DFT results

Gaᵢ in GaFe₅ in #65 was studied in r²SCAN (remark: with the framework broken), where its binding energy of one added Ga atom equals -3.57 eV.
Gaᵢ in Cr₅N₆ in #193 was studied in r²SCAN (remark: with one Cr atom pushed out of its site, may include the filling of a band, with the framework broken), where its binding energy of one added Ga atom equals -0.92 eV.
Gaᵢ in α-silicon nitride was studied in r²SCAN, where its binding energy of one added Ga atom equals -5.24 eV, its volume that one added Ga atom takes up equals 7.5 Å³ and its change of the cell's net moment with one Ga atom added equals 1 μB.
Gaᵢ in Tb₅TlTe₄ in #87 was studied in r2SCAN+rVV10 (remark: 4f moments left out), where its binding energy of one added Ga atom equals -2.42 eV, its volume that one added Ga atom takes up equals 25.7 Å³ and its change of the cell's net moment with one Ga atom added equals 0.00 μB.